Ag4AuIn (space group Cmmm, #65) was studied in AM05, where its N(E) within ~0.2 eV of E_F equals 0.281 states/eV per atom.

Au3Sn (space group Pmmn, #59) was studied in PBEsol, where its bulk elastic modulus equals 124 GPa.

potassium metathiosilicate (K2SiS3) (space group C2/m, #12) was studied in SG4, where its calculated E_g (direct) equals 2.817 eV.

Ti2CrPt (space group Ama2) was studied in r2SCAN+rVV10 (remark: not the ground state; doubtful), where its average volume per atom equals 15 Å³ per atom.